Compound & Case & Functional & Work function [eV] \\
\hline
silicon phosphide (SiP) & neutral v$_{\mathrm{P}}$ center (site 1 of 3) in a sheet, 36-atom simulation cell & LDA & 5.26 \\